Calculated properties

- hydroxylated monoclinic ZrO2(-111), with 4.5 bridging OH per nm², P atom (bonded to 3 O and C) of intact adsorbed BuPO3H2, coverage 0.75 per nm²: r2SCAN+rVV10 (remark: at best metastable, as a reacted form is lower) shortest bond length P-O 1.50 Å, longest bond length P-O 1.57 Å, bond length P-C 1.78 Å, height above the adsorbate-free surface's top heavy atom 1.8 Å